Compound	Space group	Case	Functional	Remark	Result
tin germanide SnGe$_{5}$	P2$_{1}$/m	(001) in-plane biaxial strain of +0.5%	r2SCAN	-	longest distance from Sn to its first shell of neighbours 2.635 Å; strain normal to the (001) plane -0.254 %
In-Sn compound In$_{5}$Sn$_{2}$	C2/m	+0.5% [100] uniaxial strain	r2SCAN	-	longest distance from Sn to its first shell of neighbours 3.452 Å; mean transverse strain -0.152 %
Cu-Ni-Sn compound Cu$_{2}$Ni$_{3}$Sn$_{2}$	C2/m	(001) in-plane biaxial strain of -0.75%	r2SCAN	-	longest distance from Sn to its first shell of neighbours 2.598 Å; strain normal to the (001) plane 0.805 %
PdSn	Pnma	-0.75% uniaxial strain along [100]	r2SCAN	-	longest distance from Sn to its first shell of neighbours 2.821 Å; mean transverse strain 0.339 %
Au-Ag-Sn compound Au$_{3}$AgSn$_{3}$	Cm	(100) in-plane biaxial strain of +1%	r2SCAN	doubtful	longest distance from Sn to its first shell of neighbours 3.256 Å
ordered Sn$_{0.25}$Ge$_{0.75}$Se$_{0.75}$Te$_{0.25}$	Pm	(001) in-plane biaxial strain of +1.2%	r2SCAN+rVV10	-	longest distance from Sn to its first shell of neighbours 2.911 Å; strain normal to the (001) plane -0.657 %
Rh7Sn3	C2/m	-1.5% uniaxial strain along [010]	r2SCAN	-	longest distance from Sn to its first shell of neighbours 3.180 Å; mean transverse strain 0.569 %
ordered Sn$_{0.6}$Ge$_{0.4}$	Imm2	-	r2SCAN	-	longest distance from Sn to its first shell of neighbours 2.827 Å
Cu2HgSnSSe3	Cm	-0.5% uniaxial strain along [001]	r2SCAN	-	longest distance from Sn to its first shell of neighbours 2.582 Å; mean transverse strain 0.168 %
ordered SnPbSe$_{0.5}$Te$_{1.5}$	Cmmm	at 2 GPa	r2SCAN	-	longest distance from Sn to its first shell of neighbours 3.210 Å; change in volume -4.023 %
SnSbSe2	P21/m	-0.5% biaxial strain in the (001) plane	r2SCAN	-	longest distance from Sn to its first shell of neighbours 3.315 Å; strain normal to the (001) plane 0.383 %
ordered Sn$_{0.5}$Ge$_{0.5}$	Amm2	-1.5% [100] uniaxial strain	r2SCAN	-	longest distance from Sn to its first shell of neighbours 3.531 Å; mean transverse strain 0.558 %
La-Li-Sn compound La$_{3}$Li$_{2}$Sn$_{2}$	Immm	(001) in-plane biaxial strain of -2.4%	r2SCAN	-	longest distance from Sn to its first shell of neighbours 2.701 Å; strain normal to the (001) plane 2.387 %
lead cadmium tin telluride Pb$_{2}$CdSnTe$_{4}$	Cccm	-0.8% [100] uniaxial strain	r2SCAN	-	longest distance from Sn to its first shell of neighbours 3.184 Å; mean transverse strain 0.242 %
ε-SnAg$_{3}$	Pmmn	-	r2SCAN	-	longest distance from Sn to its first shell of neighbours 3.027 Å
tin platinum telluride SnPt$_{3}$Te$_{8}$	P2/m	(010) in-plane biaxial strain of -1.5%	r2SCAN	-	longest distance from Sn to its first shell of neighbours 2.940 Å; strain normal to the (010) plane 0.759 %
Pb$_{7}$SnSe$_{4}$Te$_{4}$	Pm	(010) in-plane biaxial strain of -2.4%	r2SCAN+rVV10	-	longest distance from Sn to its first shell of neighbours 3.209 Å; strain normal to the (010) plane 1.738 %
Cu-Au-Sn compound Cu$_{5}$Au$_{5}$Sn$_{2}$	P2	at 10 GPa	r2SCAN	-	longest distance from Sn to its first shell of neighbours 2.903 Å; change in volume -6.184 %
beta-SnS	-	-1.6% [010] uniaxial strain	r2SCAN+rVV10	-	longest distance from Sn to its first shell of neighbours 2.895 Å; mean transverse strain 0.159 %
ordered Sn$_{0.5}$Ge$_{0.5}$Se	C2/m	+1% [0001] uniaxial strain	r2SCAN	-	longest distance from Sn to its first shell of neighbours 2.985 Å; mean transverse strain -0.308 %
Pd-Sn compound PdSn$_{4}$	Ccce	(001) in-plane biaxial strain of +1%	r2SCAN	-	longest distance from Sn to its first shell of neighbours 2.815 Å; strain normal to the (001) plane -1.562 %
SnO	Cmce	at 6 GPa	HSE06+D3	-	longest distance from Sn to its first shell of neighbours 2.368 Å; change in volume -14.14 %
ordered ScSn$_{0.75}$Ge$_{0.25}$	Pmm2	-1% [001] uniaxial strain	r2SCAN	-	longest distance from Sn to its first shell of neighbours 3.224 Å; mean transverse strain 0.161 %
PbSnO3	C2/m	+1.5% biaxial strain in the (001) plane	r2SCAN+rVV10	-	longest distance from Sn to its first shell of neighbours 2.184 Å; strain normal to the (001) plane -1.021 %
hafnium tin oxide Hf$_{2}$SnO	Fdd2	at 4 GPa	r2SCAN	-	longest distance from Sn to its first shell of neighbours 3.297 Å; change in volume -2.769 %
SrSn3Ti4O12	Amm2	at 16 GPa	r2SCAN	-	longest distance from Sn to its first shell of neighbours 2.443 Å; change in volume -14.88 %
Si4Ge3Sn	Amm2	at 2 GPa	HSE06	-	longest distance from Sn to its first shell of neighbours 2.521 Å; change in volume -2.376 %
Co-Cu-Sn compound Co$_{3}$Cu$_{3}$Sn$_{2}$	Pmmm	+1% [010] uniaxial strain	PBEsol	-	longest distance from Sn to its first shell of neighbours 2.679 Å; mean transverse strain -0.352 %
Pd-Sn-Bi compound Pd$_{8}$Sn$_{2}$Bi	C2/m	-1.6% [100] uniaxial strain	r2SCAN	-	longest distance from Sn to its first shell of neighbours 2.779 Å; mean transverse strain 0.615 %
zirconium tantalum tin sulfide ZrTaSnS$_{6}$	Cm	(001) in-plane biaxial strain of +1%	r2SCAN+D3(BJ)	-	longest distance from Sn to its first shell of neighbours 2.628 Å; strain normal to the (001) plane -0.740 %
V-Mo-Sn compound V$_{2}$MoSn	Ama2	(010) in-plane biaxial strain of -0.75%	r2SCAN	-	longest distance from Sn to its first shell of neighbours 2.848 Å; strain normal to the (010) plane 0.743 %
ordered SnSi$_{0.5}$Ge$_{2.5}$C	Cm	(001) in-plane biaxial strain of +1%	r2SCAN	-	longest distance from Sn to its first shell of neighbours 2.667 Å; strain normal to the (001) plane -0.635 %